rock-salt YSb (Fm-3m)
functional: DFT (PBEsol)
DOS within ~0.2 eV of E_F: 0.148 states/eV per atom

InGd2O2 (I4/mmm)
functional: PBEsol+U+SOC
DOS within ~0.2 eV of E_F: 0.531 states/eV per atom
largest single-site spin moment (m_max): 6.846 μB
maximum absolute site-resolved orbital moment m_orb: 0.005 μB

ZnNiFe2P (P4/mmm)
functional: AM05
remark: not the ground state
DOS within ~0.2 eV of E_F: 0.832 states/eV per atom
spin polarisation of the electronic states near the Fermi level: -52.10 %
largest single-site spin moment (m_max): 1.873 μB

SnPt8 (I4/mmm), under biaxial strain of +1.6% in the (110) plane, other dimensions fixed
functional: r2SCAN meta-GGA
DOS within ~0.2 eV of E_F: 1.014 states/eV per atom
avg. in-plane stress (+ = tension): 7.617 GPa

Rh5Pt4 (I4/mmm), +0.75% uniaxial strain along [110]
functional: r2SCAN meta-GGA
DOS within ~0.2 eV of E_F: 1.690 states/eV per atom
energy difference ΔE with respect to the unstrained lattice: 0.636 meV atom⁻¹
tension-positive uniaxial stress: 1.915 GPa

RhV4Nb (F-43m), [001] axis strained uniaxially by -3%
functional: HSE06 hybrid DFT
DOS within ~0.2 eV of E_F: 0.812 states/eV per atom
energy difference ΔE with respect to the unstrained lattice: 6.945 meV atom⁻¹
tension-positive uniaxial stress: -5.169 GPa

SrPbH6 (R-3)
functional: PBEsol+D3(BJ)
DOS within ~0.2 eV of E_F: 0.079 states/eV per atom

IrTa2 (I4/mmm), [001] axis strained uniaxially by -2%
functional: DFT (PBEsol)
DOS within ~0.2 eV of E_F: 1.002 states/eV per atom
average v_F: 3.441 10⁵ m/s
energy difference ΔE with respect to the unstrained lattice: 5.076 meV atom⁻¹
tension-positive uniaxial stress: -4.306 GPa

MnAu3NaTe4 (P-43m), at the lattice parameters of NaAu3TiTe4
functional: DFT-LDA
remark: doubtful
DOS within ~0.2 eV of E_F: 0.455 states/eV per atom

CuAu2Co2Sb (P-6m2)
functional: AM05
DOS within ~0.2 eV of E_F: 1.098 states/eV per atom
spin polarisation of the electronic states near the Fermi level: -47.99 %
largest single-site spin moment (m_max): 1.377 μB

RuNi4Al5 (P4/mmm), -0.75% uniaxial strain along [001]
functional: DFT (PBEsol)
DOS within ~0.2 eV of E_F: 0.473 states/eV per atom
energy difference ΔE with respect to the unstrained lattice: 0.377 meV atom⁻¹
tension-positive uniaxial stress: -1.171 GPa

RhRu7 (P-6m2)
functional: WC
DOS within ~0.2 eV of E_F: 0.816 states/eV per atom

GaRh2Mn (I4/mmm), at the lattice parameters of VRh2Ga
functional: r2SCAN meta-GGA
DOS within ~0.2 eV of E_F: 0.779 states/eV per atom
average v_F: 3.767 10⁵ m/s
spin polarisation of the electronic states near the Fermi level: 44.87 %
largest single-site spin moment (m_max): 3.722 μB

Zr3S3Se2Te (P3m1)
functional: DFT (PBEsol)
DOS within ~0.2 eV of E_F: 0.195 states/eV per atom

Cr3Si-type Mo3Si, under biaxial strain of +3% in the (001) plane, other dimensions fixed
functional: DFT-LDA
remark: doubtful
DOS within ~0.2 eV of E_F: 0.539 states/eV per atom

GeSbTe3 (R3m), (0001)-plane biaxial strain: +4.5%
functional: rev-vdW-DF2
DOS within ~0.2 eV of E_F: 0.710 states/eV per atom
avg. in-plane stress (+ = tension): 1.013 GPa

ordered Hf0.5Zr0.5Ag4 (C2/m), [100] axis strained uniaxially by +2.4%
functional: HSE06 hybrid DFT
DOS within ~0.2 eV of E_F: 0.378 states/eV per atom
tension-positive uniaxial stress: 1.018 GPa

L12-ordered Cu3Ag
functional: r2SCAN meta-GGA
DOS within ~0.2 eV of E_F: 0.297 states/eV per atom
G_Hill: 46.28 GPa
E_Hill: 125.2 GPa
elastic stiffness c11: 173.7 GPa
elastic stiffness c12: 125.3 GPa
elastic stiffness c44: 71.36 GPa

PdRuMn6 (Pm-3)
functional: r2SCAN meta-GGA
remark: not the ground state; doubtful
DOS within ~0.2 eV of E_F: 0.961 states/eV per atom
spin polarisation of the electronic states near the Fermi level: -19.78 %
largest single-site spin moment (m_max): 3.716 μB

2H-TaS2 (P63/mmc), -1.2% uniaxial strain along [1-100]
functional: rVV10
DOS within ~0.2 eV of E_F: 0.813 states/eV per atom
energy difference ΔE with respect to the unstrained lattice: 1.453 meV atom⁻¹
tension-positive uniaxial stress: -2.007 GPa

Cu2In3Bi2 (C2/m)
functional: HSE12
DOS within ~0.2 eV of E_F: 0.305 states/eV per atom

CrP2Se6 (R3)
functional: DFT-LDA
DOS within ~0.2 eV of E_F: 0.520 states/eV per atom
spin polarisation of the electronic states near the Fermi level: 85.64 %
largest single-site spin moment (m_max): 2.506 μB

ZnV8 (I4/mmm), [100] axis strained uniaxially by +1%
functional: r2SCAN meta-GGA
remark: doubtful: the average over energy may be far from the value at the Fermi level itself, and can even change the other way
DOS within ~0.2 eV of E_F: 1.150 states/eV per atom

Ni7Nb2 (C2/m), +4.5% shear deformation between [100] and [010]
functional: DFT (PBEsol)
DOS within ~0.2 eV of E_F: 0.766 states/eV per atom
energy difference ΔE with respect to the unstrained lattice: 8.814 meV atom⁻¹
τ: 5.320 GPa